Computed values

α-cristobalite SiO2(101) surface with 4.9 single silanol groups per nm², band of the rock of CH2 bonded to two C (the higher in wavenumber of 2 such; one mode per cell) at the reacting site after the step Ru(chd)(CO)3 → Ru(chd)(CO)2* + CO (chd = 1,3-cyclohexadiene), 1.6 nm² surface cell by rev-vdW-DF2 (remark: such values missed their lab check in r2SCAN+rVV10; the product may have lower forms) => harmonic wavenumber 1011 cm-1
near-interfacial V_O in model 2 of an amorphous SiO2/InGaZnO4 bilayer, both layers amorphous, distance from interface 1 into the amorphous InGaZnO4: 1.2 Å by r2SCAN (remark: one site in one model; one charge is only metastable; the glass itself may hold the carrier; the defect moves or rebonds away from this site; a lower state of another sort isn't counted; an unsure charge correction; a lower structure may be missing; the same calculation in HSE06 missed its lab check) => transition level above valence band of amorphous InGaZnO4 (+2/0) 2.36 eV